{"compound": "CHCHCHCHCH surface species on a NbSi2(10-12) slab with silicon termination", "method": "rev-vdW-DF2", "remark": "this method missed its lab check", "formation energy (reference species: CH4(g), H2(g)) [eV]": 4.77}
{"compound": "Si monovacancy near the SiO2/Si(001) interface (model 3)", "system": "in Si, 3.3 Å from interface 2, site coordinated by 4 Si, EF at the Si VBM, chemical potential referenced to Si", "method": "r2SCAN", "remark": "one site in one model; a nearby site is lower; a lower state of another sort isn't counted; includes a wider rearrangement of the stack; the defect moves or rebonds away from this site; not checked against measurements", "ΔEf, charge state 0 [eV]": 3.33}
{"compound": "cyclo[CCHCH2CH(O)CHCH] adsorbed on Ru(10-15)", "method": "r²SCAN+rVV10//rev-vdW-DF2", "remark": "the same calculation in rev-vdW-DF2 missed its lab check", "formation energy relative to H2O(g), CH4(g) and H2(g) [eV]": 5.46}
{"compound": "O vacancy in the vicinity of the a-InGaZnO4/a-HfO2 interface", "system": "mixed Ga/In/Zn coordination (2/1/1), 2.0 Å inside a-InGaZnO4 from interface 2, EF at the top of the a-InGaZnO4 valence band, μ set by molecular O2", "method": "HISS", "remark": "one site in one model; a nearby site is lower; a lower state of another sort isn't counted; not converged with the cell's size; a lower structure may be missing; not checked against measurements", "ΔEf, charge state +2 [eV]": -2.84}
{"compound": "H_i near the a-HfO2/a-In2O3 interface", "system": "d = 6.8 Å from interface 2 into a-In2O3, bonding: 1 O (q = +1), 2 In (q = -1), EF = VBM of a-In2O3, reference: molecular H2", "method": "HSE06", "remark": "one site in one model; its depth differs with its charge; not checked against measurements", "ΔEf, charge state -1 [eV]": 4.26}
{"compound": "interstitial O in amorphous In-Ga oxide (In:Ga = 1:1)", "system": "at a site where it rests at charge 0 as a peroxide ion, with O bonded to In at 2.17 Å, In at 2.19 Å, and O bonded to Ga at 1.96 Å, Ga at 2.20 Å, In at 2.29 Å, Fermi level at the conduction band minimum, against ½O2", "method": "DD-PBE0", "remark": "a learned potential made the glass; not checked against measurements, and a related check on crystals missed; one site in one model", "ΔEf (charge 0) [eV]": 1.07, "ΔEf (charge -2) [eV]": -1.70}
{"compound": "Cl interstitial in 1:3:2 (In:Ga:Zn) amorphous In-Ga-Zn oxide", "system": "at a site where it rests at charge -1 as a chloride ion, with Cl bonded to Zn at 2.56 Å, In at 2.56 Å, Zn at 2.65 Å, Zn at 2.74 Å, Fermi level at the conduction band minimum, against ½Cl2", "method": "HISS", "remark": "a learned potential made the glass; not checked against measurements; one site in one model", "ΔEf (charge -1) [eV]": -0.68}
{"compound": "F occupying the oxygen site in amorphous 4:1:1 In-Ga-Zn oxide", "system": "Fermi level at the conduction band edge, reference states ½F2 and ½O2, oxygen site with original nearest neighbors Ga (1.98 Å) and In (2.11, 2.23, 2.43 Å)", "method": "DD-PBE0", "remark": "a learned potential made the glass; not checked against measurements; one site in one model", "ΔEf (charge +1) [eV]": -0.97}
{"compound": "interstitial O2 molecule in InGaZnO4 (amorphous, low density, 5.53 g/cm³)", "system": "avg. of sites next to voids, EC − EF = 0, ref. O2(g)", "method": "HSE06", "remark": "a learned potential made the glass; not checked against measurements, and a related check on crystals missed; without dispersion", "ΔEf (charge 0) [eV]": 0.47, "ΔEf (charge -1) [eV]": 0.03, "ΔEf (charge -2) [eV]": -0.20}
{"compound": "SiH3(ads) on (Ni,Si)-terminated NiSi(111) with CH3(ads) already present at 5.2 nm⁻²", "system": "supercell area of 1.16 nm²", "method": "rev-vdW-DF2", "remark": "this method missed its lab check on clean surfaces", "formation energy (reference species: SiH4(g), H2(g)) [eV]": -0.38, "coverage-induced change in adsorption energy from the clean surface (positive if weaker) [eV]": 0.50}
{"compound": "MoO(C2H4)Cl3 on Mo(110)", "method": "RPBE//rev-vdW-DF2", "remark": "the same calculation in rev-vdW-DF2 missed its lab check; some starts fell apart, so it may be short-lived", "formation energy with Mo(s), CH4(g), HCl(g), H2O(g) and H2(g) as reference species [eV]": -1.75}
{"compound": "interstitial O in amorphous In-Ga-Zn oxide (In:Ga:Zn = 2:1:3)", "system": "at a site where it rests at charge 0 as a peroxide ion, with O bonded to In at 2.16 Å, In at 2.25 Å, In at 2.29 Å, and O bonded to Zn at 2.07 Å, Zn at 2.10 Å, Fermi level at the conduction band minimum, against ½O2", "method": "r2SCAN", "remark": "a learned potential made the glass; not checked against measurements, and a related check on crystals missed; one site in one model", "ΔEf (charge 0) [eV]": 0.81}
{"compound": "SiBrN(CH3)2 adsorbed on Si-terminated tetragonal WSi2(112)", "method": "optB88-vdW//rev-vdW-DF2", "remark": "the same calculation in rev-vdW-DF2 missed its lab check", "ΔEf (references: CH4(g), NH3(g), SiH4(g), HBr(g), H2(g)) [eV]": -0.62}
{"compound": "Cl occupying the oxygen site in amorphous 3:2:1 In-Ga-Zn oxide", "system": "where the host O had bonds of 1.84 Å to Ga and 2.08 and 2.11 Å to In, Fermi level at the bottom of the conduction band, with respect to 1/2 Cl2 and 1/2 O2", "method": "DD-PBE0", "remark": "a learned potential made the glass; not checked against measurements; one site in one model; the ion has left its site, so it's more like an interstitial near a neutral vacancy", "ΔEf (charge -1) [eV]": 3.77}
{"compound": "near-interface V_O in a Hf0.5Zr0.5O2/SiO2/Si(001) heterostructure", "system": "0.8 Å into the amorphous SiO2 from interface 3, the second interface of SiO2 with Hf0.5Zr0.5O2, at a site bonded to 1 Hf + 1 Si + 1 Zr, Fermi level at the VBM of Si, against O2 molecules", "method": "HSE06", "remark": "one site in one model; the defect moves or rebonds away from this site; not converged with the cell's size; not checked against measurements", "ΔEf, charge state 0 [eV]": 5.20}
{"compound": "CH2CHC adsorbed on Si-terminated IrSi(011) (axes b < a < c)", "method": "RPBE//rev-vdW-DF2", "remark": "the same calculation in rev-vdW-DF2 missed its lab check", "formation energy (reference species: CH4(g), H2(g)) [eV]": 4.15}
{"compound": "Mo((CH3)3CN)(N(CH3)2) adsorbed on Si-terminated Mo3Si(110)", "method": "optB88-vdW//rev-vdW-DF2", "remark": "the same calculation in rev-vdW-DF2 missed its lab check", "formation energy (reference phases: Mo(s), CH4(g), NH3(g), H2(g)) [eV]": 3.02}
{"compound": "CN(ads) on (Al,Ni)-terminated NiAl(110) with O preadsorbed at 10.7 nm⁻²", "system": "supercell area of 0.94 nm²", "method": "rev-vdW-DF2", "remark": "this method missed its lab check on clean surfaces; the surface itself rearranges", "formation energy relative to CH4(g), NH3(g) and H2(g) [eV]": 2.55, "coverage-induced change in adsorption energy from the clean surface (positive if weaker) [eV]": 0.27}
{"compound": "Cl_i defect in amorphous Ga-Zn oxide, cation ratio Ga:Zn = 1:5", "system": "site-averaged, EF at the CBM, relative to ½Cl2", "method": "HSE06 (relaxed in HSE06)", "remark": "a learned potential made the glass; not checked against measurements", "ΔEf (charge -1) [eV]": -1.38}
{"compound": "TiHCl3 on Al-terminated γ-TiAl(110)", "method": "rev-vdW-DF2", "remark": "this method missed its lab check", "energy of formation from Ti(s), HCl(g) and H2(g) [eV]": -5.99}
{"compound": "F dopant at the O site of amorphous Ga-Zn-O with cation ratio Ga:Zn = 5:1", "system": "at an O site with original Ga–O bond lengths of 1.87, 1.93 and 1.95 Å, EF at the CBM, referenced to ½F2 and ½O2", "method": "DD-PBE0", "remark": "a learned potential made the glass; not checked against measurements; one site in one model; includes a lasting rearrangement of the glass", "ΔEf (charge +1) [eV]": 0.51}
{"compound": "NNb2", "space_group": "P-31m", "system": "neutral Nb vacancy (V(Nb))", "method": "PBEsol on r²SCAN geometries", "remark": "not checked against measurements", "E_f (bulk Nb reference) [eV]": 3.18}
{"compound": "F occupying the oxygen site in amorphous 3:1:1 In-Ga-Zn oxide", "system": "replacing O that was bonded to Zn at 1.96, 2.06 and 2.14 Å and In at 2.08 Å, Fermi energy at the conduction band edge, with respect to ½F2 and ½O2", "method": "HSE06", "remark": "a learned potential made the glass; not checked against measurements; one site in one model", "ΔEf (charge +1) [eV]": -1.51}
{"compound": "CH3CCHCCH adsorbed on Si-terminated NiSi2(111)", "method": "optB88-vdW//rev-vdW-DF2", "remark": "the same calculation in rev-vdW-DF2 missed its lab check", "formation energy (reference species: CH4(g), H2(g)) [eV]": 5.38}
{"compound": "an interstitial O2 molecule in amorphous In-Ga-Zn oxide (In:Ga:Zn = 1:1:4)", "system": "at a site beside a void where it rests at charge 0 as a triplet O2 molecule, with O bonded to no metal, and O bonded to no metal, Fermi level at the conduction band minimum, against O2 gas", "method": "HSE06", "remark": "a learned potential made the glass; not checked against measurements, and a related check on crystals missed; without dispersion; one site in one model", "ΔEf (charge 0) [eV]": 0.51, "ΔEf (charge -1) [eV]": -0.28, "ΔEf (charge -2) [eV]": -0.56}
{"compound": "Al(acac)I adsorbed on Al/Rh-terminated RhAl(110)", "system": "acac: acetylacetonate", "method": "optB88-vdW//rev-vdW-DF2", "remark": "the same calculation in rev-vdW-DF2 missed its lab check; a pose with a barely broken bond is lower; some starts fell apart, so it may be short-lived", "formation energy with Al(s), CH4(g), H2O(g), HI(g) and H2(g) as reference species [eV]": -0.09}
{"compound": "one absorbed water molecule (undissociated or split into a hydroxyl pair) in an amorphous oxide with cation ratio In:Ga:Zn = 1:3:6", "system": "at a site beside a void where it rests at charge 0 as two hydroxyls, with O bonded to Zn at 2.01 Å, Zn at 2.22 Å, In at 2.28 Å, and O bonded to Ga at 2.06 Å, In at 2.17 Å, In at 2.20 Å, Fermi level at the conduction band minimum, against water vapour", "method": "HSE06", "remark": "a learned potential made the glass; not checked against measurements, and a related check on crystals missed; without dispersion; one site in one model", "ΔEf (charge 0) [eV]": -0.73}
{"compound": "O_i defect in amorphous In-Zn oxide, cation ratio In:Zn = 1:3", "system": "at a site where it rests at charge 0 as a peroxide ion, with O bonded to Zn at 2.06 Å, Zn at 2.06 Å, In at 2.40 Å, and O bonded to Zn at 1.96 Å, Zn at 2.16 Å, Zn at 2.24 Å, Fermi level at the conduction band minimum, against ½O2", "method": "HISS", "remark": "a learned potential made the glass; not checked against measurements, and a related check on crystals missed; one site in one model; includes a lasting rearrangement of the glass", "ΔEf (charge -2) [eV]": -1.56}
{"compound": "N occupying the oxygen site in amorphous 3:1:2 In-Ga-Zn oxide", "system": "relative to half a molecule each of N2 and O2, electron chemical potential at the CBM, O site with original nearest neighbours Zn at 1.93, 1.94 Å and In at 2.05 Å", "method": "HSE06", "remark": "a learned potential made the glass; not checked against measurements, and a related check on crystals missed; one site in one model", "ΔEf (charge +1) [eV]": 5.45, "ΔEf (charge -1) [eV]": 4.31}
{"compound": "F on O's site in amorphous In-Ga-Zn oxide (In:Ga:Zn = 1:4:1)", "system": "at an O site originally bonded to Ga at 1.83 Å, Ga at 1.87 Å, Ga at 1.97 Å, Fermi level at the conduction band minimum, against ½F2 and ½O2", "method": "HSE06 (relaxed in HSE06)", "remark": "a learned potential made the glass; not checked against measurements; one site in one model; the ion has left its site, so it's more like an interstitial near a neutral vacancy", "ΔEf (charge -1) [eV]": 0.73}
{"compound": "PF2O on Co(0001)", "method": "RPBE//rev-vdW-DF2", "remark": "the same calculation in rev-vdW-DF2 missed its lab check", "ΔEf [H2O(g)/PH3(g)/HF(g)/H2(g) reference] [eV]": -1.57}
{"compound": "F dopant at the O site of amorphous In-Zn-O with cation ratio In:Zn = 2:1", "system": "site: O, original neighbors: In 2.09 Å, In 2.22 Å, In 2.25 Å, Zn 2.47 Å, Fermi level: CBM, reference states: ½F2 and ½O2", "method": "HSE06", "remark": "a learned potential made the glass; not checked against measurements; one site in one model; includes a lasting rearrangement of the glass", "ΔEf (charge +1) [eV]": -1.70}